Computed values

Cr$_2$NiSe$_4$ (space group Fd-3m) was studied in GGA-PBE (remark: doubtful), where its lattice constant a equals 10.30 Å, its density equals 5.817 g/cm³, its mean distance to the nearest neighbour equals 2.384 Å and its mean distance from Ni to its 4 nearest neighbours equals 2.331 Å.
The (10-10) surface of titanium monosulphide (TiS) (space group P6$_3$/mmc) (5.5 Å thick film) was studied in r²SCAN, where its surface energy equals 0.95 J/m².